[transition-state theory on rev-vdW-DF2//r2SCAN+rVV10] bare W(110), reaction [C4H7O]* + MoO2Cl2 → Cl* + [C4H7O]MoO2Cl* at a full inhibitor layer of butanal (bound by butanal → C4H7O* + ½ H2; 4.0 per nm²), 1.48 nm² cell, gas at 10 Pa (remark: not checked against measurements; a higher saddle may lie on the way; the product can fall back, so it assumes a further step that takes 1 s; with estimated vibrations): log10 of the net rate per site in s⁻¹, ignoring competing reactions (250 °C) = -5.5, log10 of the net rate per site in s⁻¹, ignoring competing reactions (400 °C) = -7.4, log10 of the net rate per site in s⁻¹, ignoring competing reactions (550 °C) = -8.6
[transition-state theory on optB88-vdW//r2SCAN+rVV10] a-Ta2O5 slab with 4.7 surface OH per nm², reaction O-H* + MoCl5 → O-MoCl4* + HCl at a full inhibitor layer of butanethiol (bound by BuSH + OH* → C4H9S* + H2O; 3.1 per nm²), 1.27 nm² cell, gas at 10 Pa (remark: not checked against measurements; from a constrained structure, not a true saddle; one patch of a glass that a learned potential made; other bonds change too; the reference layer relaxed to a lower form; the slab has a lower form; with estimated vibrations): log10 of the net rate per site in s⁻¹, ignoring competing reactions (250 °C) = 0.3, log10 of the net rate per site in s⁻¹, ignoring competing reactions (400 °C) = 0.5, log10 of the net rate per site in s⁻¹, ignoring competing reactions (550 °C) = 0.4
[transition-state theory on r2SCAN+rVV10] clean (111) surface of platinum, reaction SiMe2(NMe2)2 → SiMe2(NMe2)* + NMe2* (SiMe2(NMe2)2 = bis(dimethylamino)dimethylsilane), 1.07 nm² cell, gas at 10 Pa (remark: this method missed its lab check on sticking probabilities; its electronic state is in doubt; the product can fall back, so it assumes a further step that takes 1 s; with estimated vibrations): log10 of the net rate per site in s⁻¹, ignoring competing reactions (150 °C) = 1.0, log10 of the net rate per site in s⁻¹, ignoring competing reactions (250 °C) = 3.1, log10 of the net rate per site in s⁻¹, ignoring competing reactions (350 °C) = 3.5, log10 of the net rate per site in s⁻¹, ignoring competing reactions (450 °C) = 0.9
[transition-state theory on r2SCAN+rVV10] a-HfO2 slab with 6.7 surface OH per nm², reaction O-H* + HfCp(NMe2)3 → O-Hf(C5H5)(NMe2)2* + HNMe2 (HfCp(NMe2)3 = (cyclopentadienyl)tris(dimethylamido)hafnium) at a full inhibitor layer of CF3COOH (bound by CF3COOH + OH* → C2O2F3* + H2O; 4.2 per nm²), 1.19 nm² cell, gas at 10 Pa (remark: not checked against measurements; a surface atom is drawn up, over an unknown barrier; an unconfirmed saddle; one patch of a glass that a learned potential made; with estimated vibrations): log10 of the net rate per site in s⁻¹, ignoring competing reactions (150 °C) = -16.9, log10 of the net rate per site in s⁻¹, ignoring competing reactions (250 °C) = -14.6, log10 of the net rate per site in s⁻¹, ignoring competing reactions (350 °C) = -13.0
[transition-state theory on HSE06-D3(BJ)//r2SCAN+rVV10] amorphous SiO2 with 4.1 OH per nm², reaction [C2F3O2]* + Ru(EtCp)2 → EtCp* + [C2F3O2]Ru(EtCp) (Ru(EtCp)2 = bis(ethylcyclopentadienyl)ruthenium) at a full inhibitor layer of CF3COOH (bound by CF3COOH + OH* → C2O2F3* + H2O; 3.4 per nm²), less one molecule per cell,, 1.45 nm² cell, gas at 10 Pa (remark: not checked against measurements; a higher saddle may lie on the way; from a constrained structure, not a true saddle; one patch of a glass that a learned potential made; the by-product is still bonded; the separated products may be too high; the slab has a lower form; with estimated vibrations): log10 of the net rate per site in s⁻¹, ignoring competing reactions (150 °C) = -29.1, log10 of the net rate per site in s⁻¹, ignoring competing reactions (250 °C) = -23.4, log10 of the net rate per site in s⁻¹, ignoring competing reactions (350 °C) = -20.0
[transition-state theory on rev-vdW-DF2//r2SCAN+rVV10] pristine (100) surface of TiN, reaction [C5H4N]* + MoF6 → F* + [C5H4N]MoF5* at a full inhibitor layer of pyridine (bound by pyridine → C5H4N* + ½ H2; 4.5 per nm²), 1.78 nm² cell, gas at 10 Pa (remark: not checked against measurements; each molecule is taken to wait as the bound ion; from a constrained structure, not a true saddle; in the adsorbed product the ligand only bridges to the surface; its electronic state is in doubt; the adsorbed precursor is ionized, so this holds only at about one per cell; the product can fall back, so it assumes a further step that takes 1 s; the top may be a constrained point on the way into the layer; with estimated vibrations): log10 of the net rate per site in s⁻¹, ignoring competing reactions (250 °C) = -15.1, log10 of the net rate per site in s⁻¹, ignoring competing reactions (400 °C) = -10.0, log10 of the net rate per site in s⁻¹, ignoring competing reactions (550 °C) = -9.0
[transition-state theory on ωB97M-V//r2SCAN+rVV10] a-Si3N4 with 4.3 NH2/nm² and 4.3 NH/nm², reaction N-H* + Si2H6 → N-SiH2(SiH3)* + H2, 1.16 nm² cell, gas at 10 Pa (remark: r2SCAN+rVV10 missed its lab check on sticking probabilities; a lower path may exist; its edge-sharing tetrahedra may be unusually reactive; one patch of a glass that a learned potential made; the slab has a lower form): log10 of the net rate per site in s⁻¹, ignoring competing reactions (150 °C) = -11.8, log10 of the net rate per site in s⁻¹, ignoring competing reactions (250 °C) = -9.6, log10 of the net rate per site in s⁻¹, ignoring competing reactions (350 °C) = -8.0, log10 of the net rate per site in s⁻¹, ignoring competing reactions (450 °C) = -6.9
[transition-state theory on ωB97M-V//r2SCAN+rVV10] a-Al2O3 slab with 7.2 surface OH per nm², reaction CF3C2H4SH → C3H4F3S* + H* (by S-H scission), 1.11 nm² cell, gas at 10 Pa (remark: r2SCAN+rVV10 missed its lab check on sticking probabilities; a lower path may exist; one patch of a glass that a learned potential made; the product can fall back, so it assumes a further step that takes 1 s; the slab has a lower form; with estimated vibrations): log10 of the net rate per site in s⁻¹, ignoring competing reactions (150 °C) = -8.9, log10 of the net rate per site in s⁻¹, ignoring competing reactions (250 °C) = -10.1, log10 of the net rate per site in s⁻¹, ignoring competing reactions (350 °C) = -10.9, log10 of the net rate per site in s⁻¹, ignoring competing reactions (450 °C) = -11.4
[transition-state theory on rev-vdW-DF2//r2SCAN+rVV10] clean (0001) surface of ruthenium, reaction AlMe3 → AlMe2* + Me* (AlMe3 = trimethylaluminium) at a full inhibitor layer of acetic acid (bound by AcOH → C2H3O2* + ½ H2; 7.6 per nm²), less one molecule per cell,, 1.57 nm² cell, gas at 10 Pa (remark: not checked against measurements; from a constrained structure, not a true saddle; the product can fall back, so it assumes a further step that takes 1 s; the top may be a constrained point on the way into the layer; with estimated vibrations): log10 of the net rate per site in s⁻¹, ignoring competing reactions (150 °C) = 0.6, log10 of the net rate per site in s⁻¹, ignoring competing reactions (250 °C) = -1.0, log10 of the net rate per site in s⁻¹, ignoring competing reactions (350 °C) = -3.1
[transition-state theory on r2SCAN+rVV10] hydroxylated (-111) surface of monoclinic ZrO2, with 4.5 bridging OH groups per nm², reaction C4H9S* + H* → BuSH at a full inhibitor layer of butanethiol (bound by BuSH + OH* → C4H9S* + H2O; 3.0 per nm²), 1.33 nm² cell (remark: this method missed its lab check on layers' densities and losses; the loss may only thin the layer): log10 of the net rate per site in s⁻¹, ignoring competing reactions (150 °C) = -3.4, log10 of the net rate per site in s⁻¹, ignoring competing reactions (250 °C) = 0.8, log10 of the net rate per site in s⁻¹, ignoring competing reactions (350 °C) = 3.7, log10 of the net rate per site in s⁻¹, ignoring competing reactions (450 °C) = 5.7
[transition-state theory on r2SCAN+rVV10] OH/H-terminated Si(100)-(2×1) (one of each per dimer, all OH on the same side of the dimer row), reaction Mo(CO)6 → Mo(CO)5* + CO, 1.18 nm² cell, gas at 10 Pa (remark: this method missed its lab check on sticking probabilities): log10 of the net rate per site in s⁻¹, ignoring competing reactions (150 °C) = -10.9, log10 of the net rate per site in s⁻¹, ignoring competing reactions (250 °C) = -8.9, log10 of the net rate per site in s⁻¹, ignoring competing reactions (350 °C) = -7.5, log10 of the net rate per site in s⁻¹, ignoring competing reactions (450 °C) = -6.5
[transition-state theory on optB88-vdW//r2SCAN+rVV10] clean (110) surface of molybdenum, reaction Ru(EtCp)2 → Ru(EtCp)* + EtCp* (Ru(EtCp)2 = bis(ethylcyclopentadienyl)ruthenium) at a full inhibitor layer of pyridine (bound by pyridine → C5H4N* + ½ H2; 4.6 per nm²), 1.54 nm² cell, gas at 10 Pa (remark: not checked against measurements; from a constrained structure, not a true saddle; the final products' energy is unknown; with estimated vibrations): log10 of the net rate per site in s⁻¹, ignoring competing reactions (150 °C) = -71.2, log10 of the net rate per site in s⁻¹, ignoring competing reactions (250 °C) = -57.9, log10 of the net rate per site in s⁻¹, ignoring competing reactions (350 °C) = -48.8
[transition-state theory on optB88-vdW//r2SCAN+rVV10] amorphous MoO3 with an OH density of 4.1 nm⁻², as a model of native Mo oxide, reaction [C6H6N]* + MoCl5 → Cl* + [C6H6N]MoCl4 at a full inhibitor layer of aniline (bound by aniline + OH* → C6H6N* + H2O; 2.7 per nm²), less one molecule per cell,, 1.46 nm² cell, gas at 10 Pa (remark: not checked against measurements; a structure isn't fully relaxed; an inhibitor lifts off the surface, over an unknown barrier; from a constrained structure, not a true saddle; its electronic state is in doubt; one patch of a glass that a learned potential made; with estimated vibrations): log10 of the net rate per site in s⁻¹, ignoring competing reactions (250 °C) = 0.5, log10 of the net rate per site in s⁻¹, ignoring competing reactions (400 °C) = 3.7, log10 of the net rate per site in s⁻¹, ignoring competing reactions (550 °C) = 3.4
[transition-state theory on HSE06-D3(BJ)//r2SCAN+rVV10] Cu2O(100) with 5.6×10¹⁴ cm⁻² bridging OH (copper native oxide model), reaction butanal → butanal* (bound by its C and its O), 1.43 nm² cell, gas at 10 Pa (remark: r2SCAN+rVV10 missed its lab check on sticking probabilities; the product can fall back, so it assumes a further step that takes 1 s): log10 of the net rate per site in s⁻¹, ignoring competing reactions (150 °C) = -5.4, log10 of the net rate per site in s⁻¹, ignoring competing reactions (250 °C) = -6.6, log10 of the net rate per site in s⁻¹, ignoring competing reactions (350 °C) = -7.8, log10 of the net rate per site in s⁻¹, ignoring competing reactions (450 °C) = -8.8
[transition-state theory on rev-vdW-DF2//r2SCAN+rVV10] clean (111) surface of copper, reaction Ru(tmm)(CO)3 → Ru(CO)3* + tmm* (Ru(tmm)(CO)3 = tricarbonyl(trimethylenemethane)ruthenium) at a full inhibitor layer of hexanethiol (bound by HexSH → C6H13S* + ½ H2; 6.1 per nm²), less one molecule per cell,, 1.48 nm² cell, gas at 10 Pa (remark: not checked against measurements; a surface atom is drawn up, over an unknown barrier; from a constrained structure, not a true saddle; the final products' energy is unknown; with estimated vibrations): log10 of the net rate per site in s⁻¹, ignoring competing reactions (150 °C) = -45.0, log10 of the net rate per site in s⁻¹, ignoring competing reactions (250 °C) = -36.5, log10 of the net rate per site in s⁻¹, ignoring competing reactions (350 °C) = -30.7
[transition-state theory on r2SCAN+rVV10] bare C54-TiSi2(001) slab, reaction Ru(chd)(CO)3 → Ru(CO)3* + chd* (with further changes of bonds; Ru(chd)(CO)3 = tricarbonyl(1,3-cyclohexadiene)ruthenium), 1.57 nm² cell, gas at 10 Pa (remark: this method missed its lab check on sticking probabilities; a lower path may exist; includes a rearrangement of the surface; other bonds change too; the adsorbed molecule has a nearly broken bond; the product can fall back, so it assumes a further step that takes 1 s; the slab has a lower form): log10 of the net rate per site in s⁻¹, ignoring competing reactions (150 °C) = -3.1, log10 of the net rate per site in s⁻¹, ignoring competing reactions (250 °C) = -2.0, log10 of the net rate per site in s⁻¹, ignoring competing reactions (350 °C) = -1.3, log10 of the net rate per site in s⁻¹, ignoring competing reactions (450 °C) = -0.7
[transition-state theory on rev-vdW-DF2//r2SCAN+rVV10] H-covered Co(0001) (1 ML, fcc sites), reaction SiMe3(NMe2) → C5H14NSi* + H* (by C-H scission; SiMe3(NMe2) = (dimethylamino)trimethylsilane), 0.84 nm² cell, gas at 10 Pa (remark: this method missed its lab check on sticking probabilities; another reaction may be faster; assumes that the H is carried off; its electronic state is in doubt): log10 of the net rate per site in s⁻¹, ignoring competing reactions (150 °C) = -15.4, log10 of the net rate per site in s⁻¹, ignoring competing reactions (250 °C) = -12.4, log10 of the net rate per site in s⁻¹, ignoring competing reactions (350 °C) = -10.4, log10 of the net rate per site in s⁻¹, ignoring competing reactions (450 °C) = -8.9